Calculated properties

tetragonal Os-Al compound Os$_{2}$Al$_{3}$ (I4/mmm), freestanding 0.44-nm-thick (110)-oriented thin film, 2 atomic layers
functional: PBEsol on rescaled r²SCAN geometries
remark: not checked against measurements
excess energy with respect to bulk at 0 K: 0.905 eV/atom
excess energy per unit nominal surface area at 0 K: 2.33 J/m²

orthorhombic rhodium silicide (Pnma), freestanding 1.28-nm-thick (001)-oriented thin film, 16 atomic layers, both faces Si-terminated and cut 0.93 Å above the next Rh layer
functional: RPBE on rescaled r²SCAN geometries
remark: not checked against measurements
excess energy with respect to bulk at 0 K: 0.255 eV/atom
excess energy per unit nominal surface area at 0 K: 1.87 J/m²

cubic platinum dialuminide (Fm-3m), freestanding 0.21-nm-thick (110)-oriented thin film, 1 atomic layer
functional: PBEsol on rescaled r²SCAN geometries
remark: not checked against measurements
excess energy with respect to bulk at 0 K: 1.566 eV/atom
excess energy per unit nominal surface area at 0 K: 1.53 J/m²

Ni2Al3 (P-3m1), free-standing 1 nm thick (11-20) film, 5 atomic layers
functional: DFT (r2SCAN)
remark: not checked against measurements
excess energy with respect to bulk at 0 K: 0.315 eV/atom
excess energy per unit nominal surface area at 0 K: 1.87 J/m²

orthorhombic titanium disilicide (Cmcm), freestanding 1.14-nm-thick (110)-oriented thin film, 20 atomic layers, both faces Si-terminated and cut 0.40 Å above the next Si layer
functional: PBEsol on rescaled r²SCAN geometries
remark: not checked against measurements
formation energy per atom relative to the bulk compound at 0 K (chemical potential of excess atoms taken from silicon in the diamond structure): 0.289 eV/atom
surface energy per nominal area at 0 K (excess atoms referenced to diamond-cubic Si): 1.88 J/m²

OsAl (Pm-3m), free-standing 4.03 nm thick (110) film, 19 atomic layers
functional: DFT (r2SCAN)
remark: not checked against measurements
excess energy with respect to bulk at 0 K: 0.110 eV/atom
excess energy per unit nominal surface area at 0 K: 2.64 J/m²

cubic osmium monosilicide (Pm-3m), freestanding 1.87-nm-thick (110)-oriented thin film, 9 atomic layers
functional: RPBE on rescaled r²SCAN geometries
remark: not checked against measurements
excess energy with respect to bulk at 0 K: 0.139 eV/atom
excess energy per unit nominal surface area at 0 K: 1.60 J/m²

hexagonal cobalt (P6$_{3}$/mmc), freestanding 2.98-nm-thick (10-10)-oriented thin film, 28 atomic layers, both faces Co-terminated and cut 0.71 Å above the next layer
functional: r²SCAN on rescaled PBEsol geometries
remark: not checked against measurements
excess energy with respect to bulk at 0 K: 0.103 eV/atom
excess energy per unit nominal surface area at 0 K: 2.34 J/m²

orthorhombic hafnium disilicide (Cmcm), freestanding 3.89-nm-thick (010)-oriented thin film, 26 atomic layers, both faces Si-terminated and cut 2.10 Å above the next Hf layer
functional: DFT (r2SCAN)
remark: not checked against measurements
formation energy per atom relative to the bulk compound at 0 K (chemical potential of excess atoms taken from silicon in the diamond structure): 0.102 eV/atom
surface energy per nominal area at 0 K (excess atoms referenced to diamond-cubic Si): 1.96 J/m²

Re (P63/mmc), free-standing 0.48 nm thick (10-10) film, 4 atomic layers, both faces Re-terminated and cut 0.80 Å above the next layer
functional: DFT (r2SCAN)
remark: not checked against measurements
excess energy with respect to bulk at 0 K: 1.170 eV/atom
excess energy per unit nominal surface area at 0 K: 3.05 J/m²

orthorhombic titanium monosilicide (Pnma), freestanding 1.45-nm-thick (010)-oriented thin film, 8 atomic layers
functional: DFT (r2SCAN)
remark: not checked against measurements
excess energy with respect to bulk at 0 K: 0.256 eV/atom
excess energy per unit nominal surface area at 0 K: 2.02 J/m²

Pd2Al3 (P-3m1), free-standing 0.74 nm diameter [10-10] nanowire, 20 atoms per repeat, as Al12Pd8
functional: DFT (r2SCAN)
remark: not checked against measurements; partly reconstructed from the ideal cut; a lower structure may have been missed
excess energy with respect to bulk at 0 K: 0.880 eV/atom
excess energy per unit nominal surface area at 0 K: 1.65 J/m²

trigonal Pt-Al compound Pt$_{2}$Al$_{3}$ (P-3m1), free-standing wire, 0.97 nm across and running along [0001],, 24 atoms per repeat, as Al14Pt10
functional: RPBE on rescaled r²SCAN geometries
remark: not checked against measurements
excess energy with respect to bulk at 0 K with metallic platinum as the reference for surplus atoms: 0.526 eV/atom
surface energy per nominal area at 0 K (excess atoms referenced to Pt metal): 1.25 J/m²

cubic zirconium nitride (Fm-3m), freestanding 1.13-nm-thick (110)-oriented thin film, 7 atomic layers
functional: RPBE on rescaled r²SCAN geometries
remark: not checked against measurements
excess energy with respect to bulk at 0 K: 0.315 eV/atom
excess energy per unit nominal surface area at 0 K: 2.35 J/m²

hexagonal niobium disilicide (P6$_{2}$22), freestanding 1.13-nm-thick (10-11)-oriented thin film, 29 atomic layers, both faces Si-terminated and cut 0.67 Å above the next Si layer
functional: DFT (r2SCAN)
remark: not checked against measurements; partly reconstructed from the ideal cut
formation energy per atom relative to the bulk compound at 0 K (chemical potential of excess atoms taken from silicon in the diamond structure): 0.333 eV/atom
surface energy per nominal area at 0 K (excess atoms referenced to diamond-cubic Si): 2.07 J/m²

Ta2N (P-3m1), free-standing 0.98 nm thick (0001) film, 6 atomic layers, both faces Ta-terminated and cut 1.26 Å above the next N layer
functional: PBEsol on rescaled r²SCAN geometries
remark: not checked against measurements
excess energy with respect to bulk at 0 K: 0.546 eV/atom
excess energy per unit nominal surface area at 0 K: 3.23 J/m²